Calculated properties

We ran r²SCAN on silver at the zinc position in β-NaFeO2-type ZnGeN2 (1 in 8) and found that its net spin magnetic moment per cell is 1 μB and its largest atomic spin magnetic moment is 0.257 μB.
We ran PBEsol+SOC on indium at the zinc position in ecandrewsite (ZnTiO3) (1 in 8) and found that its net spin magnetic moment per cell is 0.998 μB, its largest atomic spin magnetic moment is 0.264 μB and its maximum absolute site-resolved orbital moment m_orb is 0.003 μB.